Simulation summary

TiSi2 (space group Fddd), C54 structure, axes b < a < c, in shear on (011) along [0-11], other stresses relaxed; DFT-r2SCAN; volumetric strain at a shear strain of 1.4% -0.1 %; volumetric strain at a shear strain of 3.5% -0.2 %; volumetric strain at a shear strain of 7% -0.2 %; volumetric strain at a shear strain of 10.5% 0.0 %; volumetric strain at a shear strain of 14% 0.2 %; volumetric strain at a shear strain of 17.5% 0.6 %
elemental silicon (space group #227), ordered alloy with titanium at a site fraction x = 1/16 on the silicon sublattice, electrically neutral F-43m cell of Si15Ti, shear loading along [11-2] on (111), fully relaxed apart from the imposed shear; DFT-r2SCAN; volumetric strain at a shear strain of 19.2% -1.5 %; volumetric strain at a shear strain of 20.1% -1.6 %; volumetric strain at a shear strain of 20.6% -1.7 %